With HSE06 hybrid DFT, we obtain for Sc2TiN2 (Immm) a theoretical band gap of 0.0 eV.
With SCAN+rVV10, we obtain for TiF (titanium(I) fluoride) (R-3m) a theoretical band gap of 0.0 eV.
Calculations on SrBePH (P3m1) (using the CaBePH cell parameters) with TASK yield a theoretical band gap of 2.1 eV.
With HSE06+D3(BJ), we obtain for TiO2 (P-3m1) a theoretical band gap of 4.2 eV. In the lab, TiO2 (anatase, I41/amd) shows a band gap of 3.2 eV.
Calculations on TaNbGe (I4mm) with HSE12s yield a theoretical band gap of 0.0 eV.
Calculations on LiTiRhPb (F-43m) (+1% [001] uniaxial strain) with DD-RSH-CAM yield a theoretical band gap of 1.2 eV.
With DFT-LDA, we obtain for BaSrPt2Ge6 (Amm2) a theoretical band gap of 0.0 eV.
With HSE06 hybrid DFT, we obtain for Cu5Ge (C2/m) a theoretical band gap of 0.0 eV.